{"compound": "alpha-sodium disulfide", "system": "-2% uniaxial deformation along [11̄00]", "method": "PBE", "electron effective mass [m_e]": 0.38}